DFT results

Calculations on Ba2GdCl7 (space group P21/c) with r2SCAN+rVV10 yield a gap slope with pressure of 26.8 meV/GPa, a theoretical gap slope with log volume of -0.94 eV, a theoretical least direct gap slope with log volume of -0.85 eV, a log moment slope with log volume of 0.00 and a hydrostatic bulk modulus of 35.2 GPa.